| Crystal | Symmetry | Case | Functional | Remark | Result |
|---|---|---|---|---|---|
| Pca2₁ Hf₀.₅Zr₀.₅O₂ with 12.5% Cr on cation sites, compensated by vacancies on 3.12% of O sites | - | stress-free, one quasi-random Hf14Zr14Cr4O62 cell, single domain, axis 1 the long one and 3 along the polarization as counted from fluorite | HSE06 | not checked against measurements | d33 -5.0 pm/V; d31 -5.6 pm/V; d32 -1.0 pm/V; d15 -5.7 pm/V; d24 2.9 pm/V; d33,f of a substrate-clamped film along the c axis -6.07 pm/V |
| amorphous InGaZnO4 of low density (4.75 g/cm³) | - | O atom (bonded to 2 Ga and 1 Zn; 2.68 Å from the defect) at interstitial H (charge +1; as a hydroxyl; nearest metals Zn at 2.5 Å, Ga at 2.6 Å, Zn at 2.6 Å, In at 2.6 Å and In at 2.8 Å) | LAK on r2SCAN geometries | such values missed their lab check; a learned potential made the glass; the sign means little, as η is near 1 | NQCC C_Q for ¹⁷O 4.38 MHz |
| Ru(0001) (clean surface) | - | ordered monolayer of the thiol C11H25NS (R-SH → RS* + ½ H2, R = 11-aminoundecyl), 3.97 molecules per nm², 1 per cell | rev-vdW-DF2 | this kind of calculation missed its lab check; such tilts were far too large | chain tilt angle from the surface normal 46 deg |
| alpha-quartz SiO₂ | P3₂21 | Cu at an interstitial site, net spin 1 μB at charge 0 and 0 μB at charge -1, in a metastable form at charge -1 | DD-r2SCAN | one charge is never the lowest (negative U); such values missed their lab check | relaxation energy in charge state 0, from the equilibrium geometry of charge state -1 1.61 eV; Huang–Rhys factor in charge state 0, starting from the geometry of charge state -1 41; effective harmonic phonon energy of the q = 0 potential energy curve in the 0/-1 configuration coordinate diagram 33 meV; relaxation energy in charge state -1, from the equilibrium geometry of charge state 0 1.71 eV; Huang–Rhys factor in charge state -1, starting from the geometry of charge state 0 40; effective harmonic phonon energy of the q = -1 potential energy curve in the 0/-1 configuration coordinate diagram 37 meV |
| gas-phase reaction CrBr4 → CrBr3 + Br | - | - | PBE0-D3(BJ) | - | BDE_298 178.1 kJ/mol; entropy of reaction, ΔS_rxn (T = 298 K, P = 1 bar) 149 J/(mol K) |
| the gas-phase ion-pair formation e⁻ + InCl(NMe2)2 → InCl(NMe2)⁺ (as loosely held pieces) + NMe2⁻ + e⁻ | - | - | B2GP-PLYP-D3(BJ)//ωB97X-D3(BJ) | not checked against measurements | 0 K thermochemical threshold energy 7.02 eV |
| bare Mo(110) | - | reaction MoCl5 → MoCl4* + Cl* at a full inhibitor layer of 1-octanethiol (bound by OctSH → C8H17S* + ½ H2; 5.9 per nm²), 1.54 nm² cell, gas at 10 Pa | transition-state theory on rev-vdW-DF2//r2SCAN+rVV10 | not checked against measurements; from a constrained structure, not a true saddle; the adsorbed precursor is ionized, so this holds only at about one per cell; the top may be a constrained point on the way into the layer; with estimated vibrations | log10 k_fwd (k_fwd in s⁻¹, adsorbed reactant) at 400 °C -16.2 |
| V_O–2H complex near the interface of a-Al₂O₃ on a-InGaZnO₄ | - | 5.1 Å into the amorphous Al2O3 from interface 2 | r2SCAN | one site in one model; includes a wider rearrangement of the stack; a lower structure may be missing; the passivant doesn't stay bonded at the defect; an unsure charge correction; not checked against measurements | passivation reaction energy at the midgap Fermi level of amorphous InGaZnO₄, chemical potential set by H₂ molecules (negative if exothermic) -2.55 eV |
| monoclinic-phase (001) HfO₂ on top of a-SiO₂ | - | O atom (bonded to 2 Hf at 1.92 to 1.95 Å with an angle of 159°; 2.7 Å from the defect's centre; 0.7 Å into the monoclinic HfO2 from the interface) at an O vacancy with added 2 H (charge 0; 1.2 Å into the monoclinic HfO2 from the interface) in a stack | HSE06 ΔSCF | atoms' shifts narrowly missed their lab check; one small model of the interface | change in the same atom's O 1s binding energy on introducing the defect 0.19 eV |
| disordered RuO₂ on Ru(0001) with an OH density of 3.8 nm⁻² (ruthenium native-oxide model) | - | reaction MoCl5 → MoCl4* + Cl* at a full inhibitor layer of acetic acid (bound by AcOH + OH* → C2H3O2* + H2O; 3.8 per nm²), 1.57 nm² cell, gas at 10 Pa | transition-state theory on rev-vdW-DF2//r2SCAN+rVV10 | not checked against measurements; its electronic state is in doubt; one patch of a glass that a learned potential made; other bonds change too; the product can fall back, so it assumes a further step that takes 1 s; with estimated vibrations | base-10 logarithm of the per-site net rate in s⁻¹ at 250 °C, assuming no competing reactions -0.3; base-10 logarithm of the per-site net rate in s⁻¹ at 400 °C, assuming no competing reactions -3.5; base-10 logarithm of the per-site net rate in s⁻¹ at 550 °C, assuming no competing reactions -5.5 |
| gaseous ZnCl(OCH2CF3) | - | name: chloro(2,2,2-trifluoroethoxo)zinc | ωB97X-D3(BJ) | - | Zn–Cl distance 2.083 Å; Zn–O distance 1.791 Å; Cl–Zn–O angle 172 deg |
| reaction 2 Ru(Me-amd)2(CO)2(g) + 3 SiH2I2(g) → Ru2Si3(s) + 4 CH3NCCH2(g) + 4 HCN(g) + 4 CO(g) + 9 H2(g) + 3 I2(g) | - | Me-amd: N,N'-dimethylacetamidinate | r2SCAN+rVV10//rev-vdW-DF2 | this method missed its lab check, putting depositions too far uphill | electronic energy change of the reaction, ΔE 20.38 eV; Gibbs reaction energy at 200 °C, all gases at 1 bar each 5.64 eV; Gibbs reaction energy at 300 °C, all gases at 1 bar each 3.05 eV; Gibbs reaction energy at 400 °C, all gases at 1 bar each 0.46 eV |
| tantalum nitride Ta₄N₃ | I4/mmm | Al dopant on a N site, an ordered alloy, the lowest of the inequivalent sites | optB86b-vdW on r2SCAN geometries | not checked against measurements | defect formation energy of dissolved Al, chemical potentials set by bulk Al and N₂ 7.68 eV |
| H₂O* on the N-terminated ε-TaN(101̄1) surface | - | - | detailed balance with unit sticking on r2SCAN+rVV10//rev-vdW-DF2 | the same calculation in rev-vdW-DF2 missed its lab check on binding energies | base-10 logarithm of the desorption rate constant in s⁻¹ at 200 °C 1.0; base-10 logarithm of the desorption rate constant in s⁻¹ at 300 °C 3.5; base-10 logarithm of the desorption rate constant in s⁻¹ at 400 °C 5.2 |
| wurtzite AlN | P6₃mc | P dopant on a N site, neutral, averaged over directions | PBEsol (partly with r2SCAN force constants) + T-matrix and Boltzmann transport | the same calculation in r2SCAN missed its lab check | defect density required to reduce the lattice thermal conductivity by 10% at 300 K 6.6e+18 per cm³; defect density required to reduce the lattice thermal conductivity by 50% at 300 K 1.1e+20 per cm³ |
| Ru/a-W₂B/Ru junction with an approximately 10 Å film of melt-quenched W₂B between hcp Ru(0001) slabs | - | mean of 3 small samples, listed from the bottom up, close-packed rows parallel | r2SCAN | this method missed its lab check; a learned potential made the glass; the film has reacted with the leads; it has moments that may be an artifact | rigid work of separation at the weakest rigid cut 5.32 J/m^2; W_sep (relaxed) at the weakest rigid cut 4.91 J/m^2 |
| amorphous InGaZnO_x (In/Ga/Zn molar ratio 10/1/1) | - | O atom (bonded to 3 In; 2.95 Å from the defect) at an O vacancy holding one H (charge -1; as H on metal; the missing O was bonded to 2 In and 1 Ga; nearest metals Ga at 2.0 Å, In at 2.7 Å, In at 3.0 Å, In at 3.1 Å and In at 3.4 Å) | r2SCAN | such values missed their lab check; a learned potential made the glass; it may ionize in a larger cell; metals trap two of the electrons, and in HSE06 such forms are almost never as stable as charge +1; includes a lasting rearrangement of the glass | NQCC C_Q for ¹⁷O 6.41 MHz; quadrupolar asymmetry 0.24 |
| gas-phase dissociative ionization e⁻ + AlMe(iBu) → AlMe + iBu⁺ (rearranged) + 2 e⁻ | - | - | PBE0-D3(BJ)//ωB97X-D3(BJ) | not checked against measurements | 0 K thermochemical threshold energy 8.24 eV |
| oxygen-doped wurtzite Al₀.₈₃Sc₀.₁₇N (12.5% of the anion sites) with 4.17% compensating cation vacancies | - | stress-free, one quasi-random Al38Sc8N42O6 cell | r2SCAN | - | longitudinal sound velocity v_33^D 9.48 km s⁻¹ |
| Si(111), with one H on each top Si atom, then modified (H replaced by Cl: 5.2 per nm²) | - | recoil ejection of SiCl from the surface, kick along the outward normal to the group SiCl as a whole, which has 3 Si-Si bonds to the surface and whose Si lies 2.07 Å below the highest atom, 1.15 nm² cell at 0 K, one trajectory after a recoil of 8.998 eV | r2SCAN molecular dynamics | - | max atomic displacement (slab atoms, at the time of SiCl escape) 0.26 Å |
| adsorbate-free Co (0001) facet | - | Cl atom (bonded to 3 Co of the surface) of reacted HCl (split into Cl (on Co) and H (on Co)), coverage 1.19 per nm² | r2SCAN ΔSCF on r2SCAN+rVV10 geometries | other products may be lower | Cl 2p3/2 binding energy (referenced to the Fermi level, calibrated to one measured line) 198.68 eV |
| the reaction Pt(CH3)2(CO)2* + H* → Pt(CH3)(CO)2* + CH4* on Si-terminated PtSi(011) (axes b < a < c) | - | - | harmonic transition-state theory on rev-vdW-DF2 | this method missed its lab check on barriers | log10(k_f/s⁻¹) at 200 °C, per site at unit coverages 1.9; log10(k_f/s⁻¹) at 300 °C, per site at unit coverages 3.9; log10(k_f/s⁻¹) at 400 °C, per site at unit coverages 5.3; log10(k_rev/s⁻¹) at 300 °C, per site at unit coverages -1.6 |
| zinc-blende GaAs | F-43m | interstitial N, charge +1 | r2SCAN | - | Bader charge on a single As atom at 3.7 Å from the defect centre -0.65 e; Bader charge on a single Ga atom at 3.8 Å from the defect centre 0.68 e; q_Bader(Ga) averaged over 2 atoms 4.0 Å from the defect center 0.63 e; Bader charge on a single As atom at 4.0 Å from the defect centre -0.66 e; Bader charge on a single As atom at 4.2 Å from the defect centre -0.66 e; Bader charge on a single Ga atom at 4.5 Å from the defect centre 0.67 e |
| the Σ43 (761)[-111] symmetric tilt grain boundary in fcc Rh | - | - | r2SCAN | not checked against measurements; a lower structure may exist; may depend on the cell's size | work of separation, W_sep 4.05 J/m^2 |
| α-PbO2-type TiO2 with 5 Hf for Ti in 8 formula units | - | one quasi-random cell, stress-free, space group P1 | HSE06 on r2SCAN+rVV10 geometries | not checked against measurements; the α-PbO2-type cell's phonons weren't tested | calculated electronic band gap 4.80 eV |
| oxygen vacancy near the a-Al₂O₃/a-In₃GaZn₂O₈ interface | - | 0.6 Å into the amorphous In3GaZn2O8 from interface 2, total charge 0, reaction: the O vacancy + H2 → 2 H on its cations | r2SCAN+rVV10 | one path at one site in one model; the products have a lower arrangement; not checked against measurements | reaction energy, ΔE -0.45 eV |
| the gas-phase dissociative electron attachment e⁻ + MoCl5(SMe) → MoCl4(SMe) + Cl⁻ | - | - | ωB97M-V//ωB97X-D3(BJ) | not checked against measurements; spin-contaminated | 0 K thermochemical threshold energy -2.48 eV |
| La-doped wurtzite GaN with La on 16.7% of cation sites | - | (0001) film at -3% biaxial strain, one quasi-random Ga40La8N48 cell, single domain | r2SCAN | not checked against measurements | elastic constant C11 287 GPa; elastic constant C12 156 GPa; elastic constant C13 114 GPa; elastic constant C33 319 GPa; elastic constant C44 59 GPa |
| a Si dangling bond (backed by three Si) near the interface of HfO2 on Si(001) | - | 0.7 Å into the Si from interface 2, the lower (001) face of Si against HfO2, total charge 0, reaction: Si• + HCl → Si-Cl + H | HSE06 | one path at one site in one model; the bonds that change differ from those named; the released atom ends up bonded, not free; an end point may not be fully relaxed; the products have a lower arrangement; not checked against measurements | final-state energy relative to the isolated neutral dangling bond and gas-phase HCl -0.50 eV |
| reaction of HF with Si(OH)₃–OSiH₃ (model compound for SiO₂) that cleaves the Si–O linkage in aqueous solution | - | 1 further explicit water, etchant at 1 mol/L, associative path | PBE0-D3(BJ)/SMD//B3LYP-D4 | this method missed its lab check; in ωB97M-V/SMD it lies below a neighboring minimum, so is no barrier from that side | ΔG(separated reactants → Si-O cleavage TS3) at 25 °C 38.8 kJ/mol |
| isolated neutral P–As atom pair | - | lowest electronic state found, head-on collision, by centre-of-mass energy | scalar-relativistic MP2 | not checked against measurements | distance of closest approach r_0 at E = 1 eV 1.579 Å; distance of closest approach r_0 at E = 3 eV 1.527 Å; distance of closest approach r_0 at E = 10 eV 1.406 Å; distance of closest approach r_0 at E = 30 eV 1.221 Å; distance of closest approach r_0 at E = 100 eV 0.949 Å; distance of closest approach r_0 at E = 300 eV 0.711 Å |
| TS of the ligand exchange ZnCl₂(g) + SiH₂Cl₂(g) → ZnHCl(g) + SiHCl₃(g) | - | singlet path | ωB97X-D3(BJ) | - | d(Zn–Cl) of the breaking bond 2.42 Å; Mayer bond order (MBO) of the Zn–Cl bond being broken 0.44; d(Si–H) of the breaking bond 1.62 Å; Mayer bond order (MBO) of the Si–H bond being broken 0.53; Zn-H distance (forming bond) 1.73 Å; Mayer bond order of the forming Zn-H bond 0.40 |